α-quartz SiO2(10-10) bearing 7.6 vicinal Si-OH per nm², Cl atom (bonded to Zr; one of 4 alike) of intact adsorbed ZrCl4, coverage = 0.76/nm2 | r²SCAN+rVV10 | interatomic distance between bonded Cl and Zr atoms: 2.36 Å | vertical position with respect to the top non-H surface atom prior to adsorption: 1.8 Å